crystal & space group & system & functional & electron affinity [eV] \\
\hline
SnBr2 & #164 & two-dimensional crystal, 1 layer & rev-vdW-DF2 & 4.4 \\
Mg6S5Se (010) & #12 & 16.6 Å film & DFT (PBEsol) & 3.4 \\
SiBiTe3 & R-3 & sheet, 2 layers & sX-LDA & 4.2 \\
La3ScO6 (010) & #38 & 14.0 Å film & r2SCAN meta-GGA & 1.5 \\
ScTe4 & - & (100) slab, about 13 Å thick & SCAN+rVV10 & 4.9 \\
CsAgBr2 (001) & #129 & 10.1 Å film & MS-B86bl & 2.6 \\
LiC2HO2 & P-1 & (010) surface, 4.7 Å film & r2SCAN+rVV10 & 3.2 \\
CdZnS2 (010) & #26 & 13.8 Å film & BEEF-vdW & 4.3 \\
Sr2YSbO6 & R-3 & (11-20) surface, 11.7 Å film & vdW-DF2 & 3.3 \\
AgAsO3 & R-3 & (11-20) surface, 9.8 Å film & HISS & 4.5 \\
Sr5SnSe6 (010) & #12 & 19.6 Å film & HSE06 hybrid DFT & 1.6 \\
SnSe2 & - & two-dimensional crystal & rSCAN & 5.3 \\